DFT results

O vacancy near the amorphous SiO2/amorphous InGaZnO4 interface, 2.2 Å into the a-InGaZnO4 from interface 2 by HSE06 hybrid DFT (remark: one site in one model; shallow levels aren't counted; the defect moves or rebonds away from this site; a lower structure may be missing) → stable defect charge from VBM to CBM of amorphous InGaZnO4 2 e